Relaxed structures from a DFT study of interstitial C near the interface of amorphous HfO2 on amorphous InGaZn4O7

They can include metastable forms and reference structures, such as a clean host or a free molecule. Learned potentials proposed many of the starting structures, and made any amorphous part.

A periodic cell (CGa11Hf40In11O157Zn44, charge +3, net moment 1 μB), relaxed in r2SCAN:
264
Lattice="11 0 0 0 11 0 0 0 26.5684" pbc="T T T"
O 4.412 8.687 0.188
O 2.989 6.553 0.571
O 0.045 7.243 0.664
In 1.472 2.553 0.904
O 6.806 9.001 0.906
O 9.762 9.591 0.859
Zn 0.256 10.826 1.043
Zn 7.382 7.148 1.184
O 6.185 5.614 1.284
O 1.296 4.54 1.447
O 5.19 0.039 1.523
Zn 5.933 1.845 1.451
Zn 2.871 8.409 1.481
O 1.883 10.003 1.606
In 8.014 10.534 1.617
Zn 4.413 6.037 1.935
O 10.866 1.606 1.998
Zn 3.357 0.089 2.224
O 7.81 1.48 2.284
Zn 10.224 7.965 2.274
O 2.639 1.882 2.503
O 5.331 3.339 2.454
Zn 5.572 9.14 2.529
O 8.889 4.148 2.677
Zn 6.907 4.399 2.689
Ga 9.309 2.39 2.786
O 8.458 7.295 2.815
O 4.26 7.812 2.866
Zn 1.465 5.181 3.227
O 3.454 5.438 3.582
O 7.082 9.967 3.583
Zn 0.998 1.845 3.745
In 3.754 3.251 3.748
O 0.116 6.495 3.699
O 10.295 9.167 3.951
O 4.037 10.564 4.033
In 9.049 5.716 4.148
Zn 5.827 0.244 4.397
O 1.725 3.542 4.438
O 9.978 1.871 4.503
Zn 8.237 8.715 4.524
O 7.079 4.891 4.606
Ga 3.647 7.049 4.591
O 2.214 8.344 4.575
Zn 10.182 10.937 4.745
Ga 0.436 7.935 4.812
O 5.069 2.08 4.998
O 1.298 0.298 5.103
Ga 2.761 10.019 5.174
Zn 6.413 3.366 5.496
O 8.293 7.186 5.705
O 5.073 7.379 5.702
Zn 1.051 4.674 5.929
O 10.054 4.941 5.888
Zn 9.585 3.046 6.119
Zn 6.543 6.143 6.106
O 8.915 10.369 6.11
O 2.393 6.069 6.264
O 6.031 10.85 6.389
O 0.112 7.909 6.611
Ga 1.208 1.327 6.671
Zn 4.692 1.319 6.747
O 7.795 2.399 6.741
Zn 5.398 8.983 6.723
O 0.47 2.966 6.937
O 5.393 4.489 6.892
O 3.316 9.475 6.888
Ga 7.715 0.484 6.954
O 2.884 1.116 7.419
Zn 3.728 5.257 7.444
In 9.496 6.537 7.358
Zn 10.206 9.532 7.385
Zn 2.006 7.617 7.56
O 0.145 0.244 7.73
O 7.676 5.472 7.996
O 6.395 8.309 8.319
In 6.629 3.608 8.424
O 5.263 1.992 8.502
Ga 2.681 10.42 8.464
Zn 0.64 3.85 8.734
O 7.743 0.237 8.768
O 10.727 5.56 8.791
O 3.524 6.841 8.822
O 9.438 8.359 8.788
O 2.616 4.095 8.868
O 1.514 9.024 8.879
Zn 3.335 2.31 9.208
Zn 4.658 8.315 9.357
Ga 0.253 0.871 9.467
Zn 5.784 0.496 9.588
In 6.762 6.412 9.599
O 4.233 10.205 9.581
O 2.058 0.71 9.848
O 10.68 2.545 9.824
In 7.741 9.307 9.803
O 5.373 4.85 10.064
In 10.993 8.886 10.333
O 7.394 3.054 10.432
In 3.301 5.446 10.399
Zn 8.284 1.286 10.493
Ga 10.294 5.88 10.524
O 10.15 10.83 10.459
O 6.053 7.964 10.807
O 8.433 6.079 10.919
O 4.068 2.037 11.047
O 6.895 10.93 11.104
O 0.52 7.075 11.206
Zn 5.58 3.261 11.326
O 8.936 8.833 11.541
In 3.374 10.911 11.486
Zn 8.418 4.216 11.649
Zn 10.733 2.561 11.77
O 10.419 4.494 11.762
O 1.633 9.709 11.965
O 2.31 4.481 12.06
O 3.703 6.815 12.096
Zn 2.041 7.865 12.349
Zn 9.442 10.546 12.32
O 9.089 1.505 12.398
Zn 2.712 2.576 12.435
Ga 5.177 7.893 12.459
Zn 8.302 7.346 12.566
O 4.725 9.669 12.65
O 0.982 1.775 12.989
Zn 6.427 10.72 12.962
Zn 0.64 5.294 13.095
O 5.105 3.877 13.163
O 3.614 0.875 13.427
Zn 3.559 5.154 13.421
O 6.494 6.987 13.396
O 8.158 4.051 13.578
Zn 1.121 10.726 13.625
O 6.575 1.535 13.834
Zn 6.443 5.022 13.908
O 1.426 6.919 13.945
Ga 8.3 2.22 13.969
O 9.468 6.65 13.968
O 10.224 9.864 13.995
O 7.206 9.52 14.313
Zn 10.81 7.981 14.355
Hf 4.76 2.159 14.602
Zn 3.998 10.112 14.571
O 2.832 3.07 14.721
O 10.901 4.245 14.654
O 4.469 8.133 14.874
O 2.166 9.399 14.862
Hf 0.872 2.486 14.999
O 9.565 1.7 15.288
Hf 9.215 5.159 15.313
O 3.357 5.571 15.253
O 1.084 0.59 15.512
Hf 6.445 7.822 15.472
Hf 8.779 10.161 15.457
O 7.158 5.865 15.562
Hf 2.632 7.396 15.677
O 4.696 0.613 15.968
O 5.123 3.556 16.053
O 8.051 3.699 16.227
O 8.435 8.275 16.193
O 0.624 7.955 16.289
O 7.571 0.534 16.367
Hf 1.286 10.02 16.658
Hf 3.189 4.245 16.769
O 1.495 3.04 16.85
O 10.226 9.898 16.87
O 5.366 6.744 17.04
O 5.985 9.248 17.003
O 9.755 5.925 17.128
Hf 8.706 2.07 17.289
Hf 6.447 4.848 17.293
O 2.952 8.792 17.255
Hf 5.881 0.217 17.525
Hf 9.997 7.854 17.534
O 2.456 6.046 17.604
O 10.123 3.471 18.095
O 2.099 0.657 18.191
Hf 4.64 8.223 18.174
O 10.228 1.032 18.32
O 4.68 4.421 18.307
O 7.499 3.332 18.57
O 7.517 5.988 18.634
Hf 0.706 2.461 18.741
O 7.627 0.701 18.794
O 0.851 9.908 18.848
O 4.825 10.146 18.942
O 2.281 3.797 19.037
O 8.83 8.797 18.988
O 5.231 1.71 19.169
Hf 9.06 4.824 19.215
C 1.626 10.959 19.204
O 0.395 7.438 19.269
Hf 1.858 5.833 19.565
Hf 9.321 10.725 19.598
O 5.698 7.656 19.828
Hf 4.14 3.435 19.966
O 0.034 5.041 20.179
O 2.926 7.705 20.219
O 2.417 10.513 20.263
Hf 7.17 2.193 20.365
Hf 7.66 7.817 20.353
Hf 4.5 0.238 20.542
Hf 1.109 8.729 20.627
O 8.922 6.395 20.721
O 0.401 2.236 20.779
O 8.7 3.689 20.83
O 8.874 1.137 20.918
O 3.341 5.112 20.908
O 3.265 1.812 20.998
O 5.836 3.626 21.049
O 10.848 10.405 21.047
O 8.282 9.597 21.335
O 6.249 0.614 21.388
Hf 4.621 7.618 21.608
Hf 1.505 0.886 21.738
O 4.696 9.672 21.866
Hf 10.395 5.818 21.98
O 1.392 6.237 22.155
O 6.653 8.009 22.233
O 10.724 8.03 22.153
Hf 9.521 2.407 22.331
O 5.287 5.874 22.42
O 7.502 2.559 22.716
O 1.714 9.664 22.692
Hf 6.593 10.132 22.789
Hf 9.841 9.959 22.9
O 10.4 4.123 23.032
Hf 6.45 4.328 22.951
Hf 3.138 5.046 22.985
O 10.978 1.026 23.111
O 1.906 3.548 23.136
O 3.443 7.402 23.242
O 8.081 5.677 23.284
O 8.296 0.156 23.5
O 2.508 1.089 23.592
Hf 1.356 7.769 23.613
O 4.63 3.647 23.667
O 8.683 8.614 24.025
O 5.751 0.644 24.177
Hf 7.173 7.234 24.237
O 9.467 2.337 24.545
Hf 0.714 2.681 24.492
O 5.904 8.948 24.517
O 10.975 9.54 24.61
O 10.934 6.785 24.713
Hf 7.527 1.683 24.781
Hf 4.08 2.013 24.809
Zn 9.201 4.431 24.79
O 2.415 5.879 24.773
Hf 1.889 10.586 24.822
O 7.303 3.813 24.965
O 5.595 6.178 25.126
O 2.302 8.636 25.215
Hf 3.937 7.327 25.407
O 3.656 0.136 25.707
O 2.495 2.94 25.699
O 0.007 4.16 25.702
Hf 9.862 8.198 25.78
O 0.825 0.948 25.941
O 8.27 6.965 25.969
Hf 5.53 10.257 26.125
O 5.463 2.523 26.182
O 7.357 0.376 26.292
Zn 6.018 4.503 26.261
Hf 1.116 5.758 26.412

A periodic cell (CGa11Hf40In11O157Zn44, charge +4), relaxed in r2SCAN:
264
Lattice="11 0 0 0 11 0 0 0 26.5684" pbc="T T T"
O 4.383 8.595 0.178
O 10.99 7.183 0.523
O 2.95 6.469 0.626
O 9.757 9.555 0.794
O 6.761 8.967 0.945
In 1.59 2.454 0.962
Zn 0.286 10.757 1.01
Zn 7.363 7.123 1.203
O 6.193 5.57 1.29
O 5.182 0 1.543
Zn 5.937 1.799 1.488
O 1.324 4.443 1.499
Zn 2.893 8.364 1.549
In 8.014 10.487 1.607
O 1.87 9.933 1.685
O 10.924 1.553 1.966
Zn 4.444 5.987 1.986
O 7.857 1.448 2.237
Zn 10.236 7.924 2.21
Zn 3.365 0.008 2.278
O 5.358 3.305 2.485
O 2.696 1.814 2.573
Zn 5.585 9.101 2.616
Ga 9.358 2.354 2.749
O 8.928 4.113 2.653
Zn 6.946 4.352 2.69
O 8.487 7.261 2.787
O 4.273 7.759 2.892
Zn 1.494 5.137 3.274
O 3.478 5.391 3.61
O 0.149 6.491 3.632
O 7.114 9.95 3.593
Zn 1.02 1.81 3.774
In 3.797 3.218 3.803
O 10.309 9.146 3.905
In 9.082 5.692 4.128
O 4.088 10.492 4.063
Zn 5.864 0.22 4.426
O 10.018 1.842 4.473
O 1.761 3.502 4.464
Zn 8.283 8.71 4.543
O 7.124 4.854 4.601
O 2.233 8.315 4.579
Ga 3.642 6.992 4.651
Zn 10.214 10.905 4.735
Ga 0.448 7.922 4.776
O 5.114 2.04 5.019
O 1.324 0.259 5.12
Ga 2.787 9.981 5.197
Zn 6.465 3.33 5.504
O 8.328 7.158 5.685
O 5.106 7.345 5.705
O 10.1 4.923 5.86
Zn 1.092 4.648 5.955
Zn 9.621 3.027 6.105
Zn 6.578 6.109 6.098
O 8.951 10.329 6.1
O 2.444 6.055 6.244
O 6.069 10.817 6.405
O 0.137 7.886 6.582
Ga 1.23 1.303 6.684
O 7.84 2.367 6.732
Zn 5.433 8.949 6.725
Zn 4.728 1.283 6.769
O 0.496 2.948 6.942
O 5.419 4.455 6.882
O 3.344 9.434 6.903
Ga 7.761 0.451 6.956
In 9.525 6.52 7.343
O 2.91 1.085 7.414
Zn 10.256 9.509 7.396
Zn 3.767 5.241 7.453
Zn 2.033 7.616 7.551
O 0.135 0.25 7.736
O 7.699 5.454 7.976
O 6.428 8.288 8.321
In 6.654 3.59 8.425
O 5.286 1.975 8.513
Ga 2.706 10.404 8.47
Zn 0.661 3.832 8.746
O 7.777 0.216 8.769
O 10.756 5.548 8.771
O 3.543 6.838 8.812
O 9.469 8.345 8.797
O 2.64 4.088 8.859
O 1.506 9.029 8.856
Zn 3.359 2.303 9.209
Zn 4.686 8.308 9.356
Ga 0.268 0.865 9.476
Zn 5.82 0.474 9.584
In 6.781 6.407 9.577
O 4.255 10.195 9.584
O 2.078 0.706 9.843
O 10.706 2.539 9.843
In 7.78 9.294 9.819
O 5.393 4.848 10.061
In 0.017 8.896 10.348
O 7.409 3.037 10.423
In 3.317 5.445 10.39
Zn 8.317 1.272 10.496
Ga 10.318 5.883 10.502
O 10.164 10.838 10.484
O 6.084 7.963 10.805
O 8.455 6.087 10.893
O 4.075 2.045 11.056
O 6.925 10.918 11.103
O 0.548 7.068 11.19
Zn 5.597 3.258 11.332
In 3.391 10.921 11.481
Zn 8.439 4.216 11.609
O 8.982 8.836 11.573
O 10.437 4.492 11.736
Zn 10.732 2.553 11.794
O 1.642 9.711 11.943
O 2.325 4.481 12.055
O 3.718 6.834 12.082
Zn 2.047 7.87 12.339
O 9.092 1.504 12.416
Zn 2.706 2.577 12.434
Ga 5.189 7.921 12.446
Zn 9.46 10.549 12.364
Zn 8.308 7.332 12.547
O 4.743 9.698 12.645
O 0.985 1.759 13.026
Zn 6.441 10.749 12.959
Zn 0.644 5.287 13.077
O 5.121 3.897 13.172
O 3.601 0.897 13.434
Zn 3.584 5.176 13.387
O 6.508 7.041 13.403
O 8.155 4.068 13.528
Zn 1.144 10.755 13.611
O 6.554 1.558 13.82
Zn 6.463 5.069 13.88
O 1.417 6.915 13.933
Ga 8.277 2.242 13.97
O 9.464 6.628 13.955
O 10.264 9.897 14.075
Zn 10.777 7.974 14.32
O 7.249 9.596 14.332
Hf 4.756 2.191 14.603
O 10.884 4.217 14.611
Zn 3.992 10.148 14.567
O 2.831 3.087 14.76
O 2.147 9.416 14.798
O 4.485 8.18 14.859
Hf 0.87 2.486 15.038
O 3.429 5.608 15.216
O 9.54 1.655 15.281
Hf 9.209 5.13 15.286
O 7.176 5.922 15.541
Hf 6.465 7.884 15.479
Hf 8.783 10.223 15.503
O 1.122 0.617 15.645
Hf 2.654 7.414 15.608
O 4.654 0.646 15.973
O 5.116 3.557 16.1
O 7.934 3.67 16.097
O 0.548 8.006 16.242
O 8.44 8.351 16.206
O 7.511 0.551 16.361
Hf 1.236 9.937 16.609
Hf 3.21 4.284 16.741
O 1.44 3.2 16.836
O 5.429 6.841 17.037
O 9.662 5.987 17.076
O 5.963 9.321 17.053
O 10.186 9.973 17.141
Hf 8.654 2.117 17.246
O 2.957 8.817 17.165
Hf 6.478 4.911 17.252
Hf 5.822 0.279 17.536
O 2.481 6.15 17.508
Hf 9.956 7.863 17.584
O 9.966 3.594 17.769
Hf 4.617 8.281 18.176
O 4.748 4.631 18.267
O 10.222 1.239 18.41
O 7.469 3.416 18.529
O 2.089 1.178 18.692
Hf 0.582 2.922 18.734
O 7.537 6.081 18.726
O 7.59 0.765 18.764
O 1.366 10.075 18.781
O 2.459 3.89 18.919
O 8.73 8.759 18.999
O 4.645 10.248 18.954
O 5.243 1.785 19.169
Hf 9.082 4.853 19.178
O 0.415 7.553 19.237
C 1.907 0.111 19.289
Hf 1.863 5.941 19.43
Hf 9.292 10.749 19.441
O 0.166 4.864 19.549
O 5.659 7.671 19.831
Hf 4.283 3.603 19.891
O 2.934 7.776 20.187
Hf 7.21 2.206 20.344
Hf 7.653 7.689 20.331
O 2.267 10.903 20.549
Hf 4.504 0.323 20.609
O 0.337 2.399 20.747
O 8.811 3.584 20.7
Hf 1.136 8.848 20.703
O 9.046 6.324 20.802
O 10.704 10.249 20.825
O 8.867 1.038 20.925
O 3.275 5.179 20.911
O 5.962 3.731 21.018
O 3.561 2.095 21.111
O 6.266 0.63 21.388
O 8.19 9.52 21.353
Hf 4.581 7.601 21.594
O 4.7 9.662 21.837
Hf 1.766 1.734 21.915
O 10.723 8.039 22.136
Hf 9.572 2.375 22.239
O 6.593 7.918 22.235
O 1.199 6.03 22.275
O 5.213 5.815 22.437
Hf 10.079 5.989 22.522
O 1.81 9.386 22.631
O 7.557 2.592 22.685
Hf 9.786 9.924 22.74
Hf 6.59 10.064 22.746
O 0.103 1.063 23.043
Hf 6.376 4.278 22.987
Hf 3.079 5.045 22.953
O 1.833 3.341 23.112
O 10.308 4.088 23.107
O 3.386 7.221 23.247
O 8.039 5.665 23.32
O 8.281 0.111 23.483
O 2.763 0.873 23.512
Hf 1.322 7.662 23.593
O 4.542 3.596 23.66
O 8.638 8.562 23.928
O 5.723 0.649 24.17
Hf 7.065 7.238 24.263
O 10.667 6.7 24.486
O 5.895 8.954 24.504
O 10.961 9.487 24.483
O 9.466 2.212 24.615
Hf 0.535 2.58 24.652
Hf 1.899 10.49 24.684
Hf 7.518 1.58 24.754
Hf 4.081 1.93 24.843
O 2.283 5.778 24.812
Zn 9.112 4.287 24.911
O 7.25 3.73 24.982
O 5.53 6.115 25.136
O 2.257 8.554 25.204
Hf 3.839 7.211 25.467
O 2.411 2.873 25.683
Hf 9.798 8.213 25.691
O 3.609 0.064 25.751
O 10.885 4.117 25.799
O 0.815 0.835 25.858
O 8.191 7.023 25.958
Hf 5.481 10.197 26.165
O 7.322 0.309 26.279
O 5.383 2.498 26.251
Zn 5.969 4.435 26.299
Hf 1.085 5.639 26.5

A periodic cell (CGa11Hf40In11O157Zn44, charge +2), relaxed in r2SCAN:
264
Lattice="11 0 0 0 11 0 0 0 26.5684" pbc="T T T"
O 4.421 8.574 0.048
O 2.939 6.436 0.605
O 10.932 7.12 0.576
O 9.722 9.517 0.888
In 1.494 2.499 0.962
O 6.74 9.008 0.959
Zn 0.201 10.756 1.098
Zn 7.33 7.156 1.154
O 6.183 5.582 1.314
Zn 2.897 8.363 1.397
O 5.16 0.004 1.526
Zn 5.877 1.821 1.486
O 1.216 4.483 1.471
O 1.899 9.957 1.509
In 7.992 10.516 1.632
O 10.862 1.555 2.044
Zn 4.414 5.998 1.959
Zn 3.336 0.045 2.221
Zn 10.171 7.915 2.221
O 7.796 1.456 2.324
O 2.642 1.84 2.562
O 5.369 3.301 2.58
Zn 5.537 9.156 2.589
O 8.903 4.125 2.695
Zn 6.927 4.389 2.711
Ga 9.301 2.362 2.809
O 8.418 7.265 2.807
O 4.232 7.797 2.835
Zn 1.45 5.176 3.222
O 3.434 5.429 3.596
O 7.068 9.964 3.612
O 0.106 6.511 3.664
Zn 0.981 1.839 3.785
In 3.743 3.239 3.795
O 10.276 9.171 3.924
O 4.043 10.531 4.034
In 9.047 5.712 4.15
Zn 5.823 0.254 4.418
O 9.975 1.864 4.534
O 1.714 3.543 4.451
Zn 8.229 8.704 4.518
O 7.096 4.877 4.634
Ga 3.629 7.049 4.589
O 2.204 8.347 4.581
Zn 10.167 10.926 4.749
Ga 0.419 7.95 4.786
O 5.05 2.06 5.044
O 1.298 0.285 5.123
Ga 2.765 10.015 5.191
Zn 6.4 3.354 5.5
O 8.29 7.186 5.704
O 5.074 7.384 5.675
Zn 1.054 4.683 5.944
O 10.061 4.949 5.887
Zn 9.582 3.056 6.136
Zn 6.539 6.14 6.109
O 8.915 10.36 6.119
O 2.396 6.076 6.27
O 6.038 10.837 6.404
O 0.107 7.916 6.59
Ga 1.2 1.328 6.684
O 7.794 2.399 6.746
Zn 5.401 8.969 6.735
Zn 4.694 1.287 6.78
O 0.475 2.975 6.945
O 5.386 4.498 6.894
O 3.33 9.476 6.896
Ga 7.721 0.482 6.962
O 2.877 1.114 7.426
In 9.493 6.55 7.359
Zn 10.219 9.538 7.395
Zn 3.727 5.267 7.462
Zn 1.999 7.623 7.56
O 0.119 0.268 7.739
O 7.672 5.484 7.998
O 6.394 8.305 8.33
In 6.626 3.62 8.428
O 5.269 1.998 8.505
Ga 2.689 10.425 8.475
Zn 0.647 3.855 8.746
O 7.753 0.24 8.772
O 10.743 5.572 8.772
O 3.521 6.856 8.833
O 9.442 8.363 8.787
O 2.622 4.109 8.877
O 1.494 9.046 8.852
Zn 3.342 2.325 9.212
Zn 4.664 8.321 9.391
Ga 0.259 0.885 9.479
Zn 5.793 0.518 9.609
In 6.769 6.426 9.616
O 4.24 10.215 9.584
O 10.684 2.557 9.834
In 7.746 9.312 9.815
O 2.066 0.723 9.853
O 5.383 4.859 10.068
In 0.002 8.904 10.343
O 7.401 3.06 10.419
In 3.313 5.46 10.415
Zn 8.304 1.295 10.495
Ga 10.324 5.898 10.51
O 10.157 10.843 10.466
O 6.054 7.978 10.83
O 8.462 6.093 10.897
O 4.096 2.051 11.029
O 6.912 10.938 11.102
O 0.56 7.087 11.176
Zn 5.599 3.276 11.351
O 8.966 8.837 11.535
In 3.397 10.932 11.493
Zn 8.447 4.224 11.614
O 10.451 4.507 11.736
Zn 10.743 2.57 11.793
O 1.655 9.716 11.939
O 2.341 4.482 12.073
O 3.728 6.832 12.102
Zn 9.448 10.556 12.334
O 9.094 1.517 12.394
Zn 2.725 2.58 12.432
Zn 2.058 7.879 12.356
Ga 5.191 7.917 12.519
Zn 8.35 7.345 12.565
O 4.753 9.71 12.652
O 1 1.798 13
Zn 6.457 10.756 12.967
Zn 0.638 5.284 13.106
O 5.121 3.907 13.183
O 3.63 0.938 13.402
Zn 3.576 5.178 13.431
O 6.558 7.009 13.383
O 8.174 4.067 13.524
Zn 1.143 10.731 13.601
O 6.574 1.572 13.805
Zn 6.485 5.051 13.9
O 1.454 6.897 13.926
Ga 8.297 2.248 13.972
O 9.515 6.615 13.951
O 10.267 9.859 13.977
Zn 10.823 7.971 14.35
O 7.276 9.572 14.287
Hf 4.774 2.182 14.615
O 10.899 4.202 14.628
Zn 4.066 10.128 14.577
O 2.846 3.053 14.817
O 4.542 8.104 14.794
O 2.258 9.388 14.805
Hf 0.894 2.476 15.056
O 9.532 1.625 15.269
Hf 9.232 5.136 15.32
O 3.393 5.547 15.271
O 1.085 0.557 15.459
Hf 6.525 7.859 15.46
Hf 8.835 10.249 15.456
O 7.212 5.899 15.551
Hf 2.689 7.382 15.642
O 4.743 0.594 15.912
O 5.139 3.55 16.108
O 7.967 3.668 16.102
O 0.664 7.975 16.227
O 8.476 8.352 16.166
O 7.54 0.525 16.383
Hf 1.362 9.992 16.608
Hf 3.203 4.222 16.821
O 1.438 3.087 16.902
O 10.28 9.956 16.894
O 5.446 6.781 17.01
O 6.004 9.283 16.982
O 9.735 6.014 17.065
O 3.006 8.72 17.225
Hf 8.632 2.109 17.282
Hf 6.463 4.863 17.278
Hf 5.859 0.253 17.548
Hf 10.044 7.917 17.508
O 2.496 6.064 17.584
O 2.508 0.529 17.767
O 9.97 3.585 17.827
Hf 4.711 8.246 18.15
O 4.739 4.526 18.329
O 10.146 1.236 18.401
O 7.423 3.391 18.519
C 1.638 0.576 18.667
O 7.589 6.105 18.702
O 1.004 10.317 18.747
O 7.594 0.738 18.811
Hf 0.568 2.836 18.832
O 2.431 3.813 19
O 8.869 8.824 18.969
O 4.85 10.145 18.964
O 0.512 7.616 19.123
O 5.181 1.734 19.168
Hf 9.133 4.89 19.182
Hf 1.882 5.916 19.509
O 0.18 4.883 19.603
Hf 9.351 10.794 19.592
O 5.691 7.6 19.817
Hf 4.213 3.47 19.977
O 2.895 7.713 20.34
Hf 7.716 7.743 20.261
Hf 7.189 2.196 20.38
Hf 1.232 9.002 20.449
Hf 4.433 0.225 20.573
O 8.78 3.604 20.637
O 2.525 10.578 20.725
O 0.359 2.319 20.822
O 9.065 6.405 20.836
O 8.847 1.101 20.989
O 3.374 5.157 21
O 10.881 10.489 21.007
O 3.377 1.955 21.14
O 5.896 3.669 21.087
O 8.336 9.595 21.287
O 6.217 0.651 21.41
Hf 4.665 7.527 21.609
Hf 1.599 1.057 21.807
O 4.77 9.579 21.84
O 10.97 8.154 22.037
O 6.736 8.023 22.143
Hf 9.676 2.54 22.192
O 1.178 6.024 22.294
O 5.609 5.98 22.555
Hf 9.994 6.261 22.646
Hf 6.655 10.088 22.645
O 7.609 2.585 22.68
Hf 9.944 9.944 22.825
Hf 2.729 4.798 22.939
O 1.616 3.238 23.013
Hf 6.346 4.211 23.043
O 10.209 4.305 22.97
O 1.712 9.698 22.98
O 10.933 0.994 23.076
O 3.489 7.318 23.282
O 8.09 5.551 23.468
Hf 1.485 7.738 23.496
O 4.463 3.602 23.631
O 8.299 10.914 23.609
O 8.946 8.12 23.667
O 2.42 1.058 23.773
Hf 7.045 7.186 24.117
O 5.731 0.741 24.209
O 9.507 2.273 24.53
O 6.13 9.034 24.462
Hf 0.625 2.43 24.614
O 10.937 6.751 24.589
Hf 7.605 1.532 24.698
O 10.806 9.637 24.705
Zn 9.118 4.257 24.803
O 2.378 5.68 24.775
Hf 4.057 1.968 24.872
Hf 1.871 10.442 24.935
O 7.184 3.613 25.017
O 5.582 6.109 25.182
O 2.16 8.437 25.301
Hf 3.854 7.109 25.426
O 3.674 0.047 25.738
O 2.394 2.918 25.718
O 10.926 4.083 25.694
Hf 9.846 8.144 25.705
O 8.127 7.149 25.913
O 0.782 0.864 26.036
Hf 5.539 10.196 26.11
O 7.32 0.403 26.33
Zn 5.943 4.428 26.315
O 5.155 2.614 26.388
Hf 1.051 5.633 26.388
